Calculated properties

With harmonic transition-state theory on r2SCAN+rVV10//rev-vdW-DF2, we obtain for the reaction Pt(CH3)2(Cp)* → Pt(CH3)2* + (Cp)* on Si-terminated PtSi(011) (axes b < a < c) (remark: the same calculation in rev-vdW-DF2 missed its lab check on barriers; the barrier may be far too high, as the path may not begin at the reactant's lowest pose) a log₁₀ of the forward rate constant k_f (s⁻¹) at 200 °C of 10.3, a log₁₀ of the forward rate constant k_f (s⁻¹) at 300 °C of 10.9 and a log₁₀ of the forward rate constant k_f (s⁻¹) at 400 °C of 11.3.
With rev-vdW-DF2 with HSE06 band edges, we obtain for Hf on Si's site in β-Si3N4 in P63/m (with the pure elements as reservoirs) (remark: not checked against measurements) a ΔH_f (E_F = E_VBM + E_g/2) of 0.79 eV and a thermodynamically stable charge state at E_F = E_VBM + E_g/2 of 0.00 e.
Calculations on the reaction AcOH → C2H4O2* (in which the surface's Si-Si bond parts; AcOH = acetic acid) on 2×1-reconstructed Si(100) with both atoms of each dimer terminated by one H apiece (in-plane cell area 1.18 nm²) with HSE06-D3(BJ)//r2SCAN+rVV10 (remark: r2SCAN+rVV10 missed its lab check on barriers) yield an activation barrier relative to the adsorbed state of 1.56 eV and a TS energy relative to separated reactants of 1.20 eV.
Calculations on a pair of neutral S and Br atoms in vacuum (lowest-energy state found, with respect to the isolated atoms) with scalar-relativistic LDA (remark: not checked against measurements) yield an interatomic potential at 0.5 Å of 1115.0 eV, an interatomic potential at 0.6 Å of 617.9 eV, an interatomic potential at 0.7 Å of 368.9 eV, an interatomic potential at 0.8 Å of 235.7 eV, an interatomic potential at 0.9 Å of 155.6 eV and an interatomic potential at 1 Å of 102.9 eV.
With r²SCAN, we obtain for the Li_Zn-V_In complex in IGZO in P2/m, #10 (cation-ordered structure, In site coordinated by 6 O, average distance 2.19 Å, total magnetic moment 1 μB for q = -1 and 2 μB for q = -2, metastable configuration for q = -1) (remark: may be a broken-symmetry spin state; one charge is never the lowest (negative U)) a ΔQ (-1/-2) of 0.78 amu^½ Å and a peak atomic displacement for the -1/-2 charge-state pair of 0.05 Å.
Calculations on an In atom (bonded to 4 O and 2 H; to 5 O without the defect; 1.83 Å from the defect) at an O vacancy holding two H (charge 0; as two H on metals; the missing O was bonded to 2 In and 1 Ga; nearest metals In at 1.8 Å, Ga at 1.8 Å, In at 2.3 Å, Ga at 3.1 Å and Ga at 3.2 Å) in amorphous In-Ga-Zn-O (In:Ga:Zn = 1:3:2) with LAK on r2SCAN geometries (remark: such values missed their lab check, which had only other elements; a learned potential made the glass) yield a nuclear quadrupole interaction constant C_Q(¹¹⁵In) of 254 MHz.
With r2SCAN+rVV10//rev-vdW-DF2, we obtain for the reaction RuF5* + H* → RuF4* + HF* on Ru(0001) (remark: the same calculation in rev-vdW-DF2 missed its lab check; probably too high; only an estimate, as no saddle converged) a ΔE‡ from the separately adsorbed reactants of 1.50 eV.
With ωB97X-D3(BJ), we obtain for gaseous Mo(NtBu)Me (name: (tert-butylimido)(methyl)molybdenum) a distance between Mo and N of 1.723 Å, a r(Mo-C) (center to ligand) of 2.159 Å and an angle C-Mo-N of 133 °.
With r²SCAN, we obtain for the Al_Ge-F_i complex in germanium (at the measured lattice, charge -2, atom: Ge with 3 Ge at 2.41 to 2.47 Å, 1 Al at 2.45 Å and 1 F at 2.81 Å, 2.4 Å from the defect) a ground-state partial charge on germanium from Bader analysis of -0.41 e and a Bader charge difference Δq of Ge (defective minus pristine crystal) of -0.41 e.
Calculations on the point defect Fe_i in m-hafnium oxide (charge 0, spin 1, about C1 symmetry, nucleus: O with 1 Fe at 2.02 Å and 3 Hf at 2.11 to 2.17 Å, 2.02 Å from the atom with the most spin) with HSE yield a ¹⁷O principal hyperfine coupling constant (smallest in magnitude) of -7.29 MHz, a ¹⁷O principal hyperfine coupling constant (middle by magnitude) of -8.31 MHz, a ¹⁷O principal hyperfine coupling constant (largest in magnitude) of -17.6 MHz and a core-polarisation term of the isotropic ¹⁷O HFCC of 2.21 MHz.
Calculations on adsorbed CH on Mo(110) with preadsorbed O at 6.2 atoms/nm² (slab cell with a surface area of 1.12 nm²) with optB88-vdW//rev-vdW-DF2 (remark: the same calculation in rev-vdW-DF2 missed its lab check on clean surfaces) yield a ΔE_form (ref. CH4(g) and H2(g)) of 0.60 eV and a ΔE_ads relative to the clean surface (positive = weaker adsorption) of 0.40 eV.
With RPBE on rescaled r2SCAN geometries, we obtain for a free-standing [111] NW (diameter 1.07 nm) of nickel monoaluminide in Pm-3m, #221 (38 atoms/cell, cell formula Al19Ni19, 300 K, I ∥ wire axis) (remark: not checked against measurements) a conductance in the ballistic limit of 10.4 G₀, a ballistic conductance per unit cross-sectional area of 0.868 ×10¹⁵ S/m², a bulk-normalized ballistic conductance per area of 0.829 and a (σ/τ)/(σ/τ)_bulk at equal constant τ of 0.665.